Computed values

HSE06@PBE run on orthorhombic Cs₂Pb₂Br₅I (Cmmm), +1.6% biaxial (010) strain at constant perpendicular cell length finished: computed band gap = 2.14 eV
DFT-PBE run on WCrO6, sheet finished: computed band gap = 0.91 eV
DFT-HSE06 run on CdMgCl₄ (cadmium magnesium chloride), 2D sheet, biaxial strain ε∥ = +1.6% finished: computed band gap = 5.56 eV
DFT-HSE06 run on PbMg2N2 (P-3m1) (remark: doubtful: the step to a band edge, which was taken from another method's bands, may not hold here) finished: computed band gap = 0.41 eV
TPSS run on Sr2TiNbO6 (P4/mmm), +2.4% uniaxial strain along [001] finished: computed band gap = 0.00 eV
DFT-PBE run on monoclinic HfGeSi₂O₈ (C2) finished: computed band gap = 4.53 eV
HSE06@PBE run on HP3-SiS₂ finished: computed band gap = 3.99 eV
HSE03 run on cubic BaTiO3 (Pm-3m) finished: computed band gap = 2.96 eV [expt.: band gap 3.41 eV (thermal gap from high-temperature equilibrium conductivity (above 600 C), conductivity minimum vs PO2)]
DFT-r2SCAN run on cubic OsS₂ (osmium sulfide) (Pa3̄), in the FeS₂ lattice finished: computed band gap = 0.24 eV [expt.: unstrained OsS2 (pyrite, Pa-3): optical gap 2.0 eV (polycrystal)]
DFT-PBEsol run on tetragonal HfNbO₄ (hafnium niobium oxide) (P4̄m2), +2% strain applied along the [001] axis finished: computed band gap = 0.00 eV
DFT-PBEsol run on cubic PbSrRu₂O₆ (lead strontium ruthenium oxide) (Fm3̄m), under 1.5 GPa finished: computed band gap = 0.00 eV
DFT (LDA) run on monoclinic Ta₂VC₃ (tantalum vanadium carbide) (C2/m), C2/m atomic arrangement finished: computed band gap = 0.00 eV